DFT results

P63/mmc Li3P(10-10) on P63/mmc Na3P(0001), fit 2 by r2SCAN+rVV10 with HSE06 band edges -> valence-band edge of Li3P above that of Na3P -0.229 eV, conduction-band edge of Li3P above that of Na3P -0.101 eV
Ba2In2O5(100)/CsF(100) heterointerface by r2SCAN+rVV10 with HSE06 band edges -> valence-band edge of Ba2In2O5 above that of CsF 4.04 eV, conduction-band edge of Ba2In2O5 above that of CsF -1.13 eV
LiCl(100)/Rb2Se3(010) heterointerface by r2SCAN+rVV10 with HSE06 band edges -> valence-band edge of LiCl above that of Rb2Se3 -3.40 eV, conduction-band edge of LiCl above that of Rb2Se3 2.95 eV
La2O2Se(0001)/LaSb5O12(10-11) heterointerface by r2SCAN+rVV10 with HSE06 band edges -> valence-band edge of La2O2Se above that of LaSb5O12 1.39 eV, conduction-band edge of La2O2Se above that of LaSb5O12 -0.0543 eV
Pna21 MgGeN2(010) on Pna21 ZnSiN2(010) by r2SCAN+rVV10 with HSE06 band edges -> valence-band edge of MgGeN2 above that of ZnSiN2 -0.121 eV, conduction-band edge of MgGeN2 above that of ZnSiN2 -0.834 eV
ZnSe(100)/Pb2ZrTiO6(110) [perovskite (100)] heterointerface by r2SCAN+rVV10 with HSE06 band edges -> valence-band edge of ZnSe above that of Pb2ZrTiO6 0.676 eV
SnS2(0001)/TaBO4(100) heterointerface by r2SCAN+rVV10 with HSE06 band edges -> valence-band edge of SnS2 above that of TaBO4 1.72 eV, conduction-band edge of SnS2 above that of TaBO4 -1.29 eV
Fm-3m Li2Te(110) on F-43m YNiSb(110) by r2SCAN+rVV10 with HSE06 band edges -> valence-band edge of Li2Te above that of YNiSb -2.03 eV, conduction-band edge of Li2Te above that of YNiSb 0.484 eV
CaTe(100)/GeAsSe(001) heterointerface by r2SCAN+rVV10 with HSE06 band edges -> valence-band edge of CaTe above that of GeAsSe 1.31 eV, conduction-band edge of CaTe above that of GeAsSe 1.06 eV
BaF2(110)/SrN2O6(110) heterointerface by r2SCAN+rVV10 with HSE06 band edges -> valence-band edge of BaF2 above that of SrN2O6 -0.514 eV, conduction-band edge of BaF2 above that of SrN2O6 2.54 eV
KBr(100)/BaO2(110) heterointerface, fit 2 by r2SCAN+rVV10 with HSE06 band edges -> valence-band edge of KBr above that of BaO2 -1.46 eV, conduction-band edge of KBr above that of BaO2 0.201 eV
Fm-3m PbF2(111) on R-3m Bi2Se3(0001) by r2SCAN+rVV10 with HSE06 band edges -> valence-band edge of PbF2 above that of Bi2Se3 -1.59 eV, conduction-band edge of PbF2 above that of Bi2Se3 3.62 eV